Calculated properties

[GGA-PBEsol] SiO₂(101) (α-cristobalite, 4.9 single silanols/nm²), band of the O-H stretch of weakly hydrogen-bonded OH bonded to Si (the higher in wavenumber of 2 such; 3 modes per cell) at the reacting site before the step O-H* + RuCpEt(CO)2 → O-Ru(C5H5)(CO)2* + C2H6, 1.6 nm² surface cell (remark: such values missed their lab check in r2SCAN+rVV10): harmonic wavenumber (intensity-weighted mean) = 3589 cm-1